Simulation summary

Within r²SCAN+rVV10, ZnZrN₂ (Pna2₁) is found to have a magnetic moment per atom of 0.00 μ_B/atom.
MgZnFe₂Ti₂(PO₄)₆ (R3) was studied in r²SCAN+U, where its magnetic moment per atom equals 0.00 μ_B/atom.
CsCo3O6 (C2/m) was studied in r²SCAN, where its magnetic moment per atom equals 0.00 μ_B/atom.
Within r²SCAN+U, Sr₈Y₃BiCu₈Nb₄O₃₂ (P1) is found to have a magnetic moment per atom of 0.00 μ_B/atom.